Calculations on In3Bi3Se7S (R3m) with DFT-LDA (remark: doubtful: it includes the strain energy of another functional's geometry) yield an alloy formation enthalpy from the R-3m parent compounds In3Bi3Se8 and In3Bi3S8 of 1.562 meV atom⁻¹.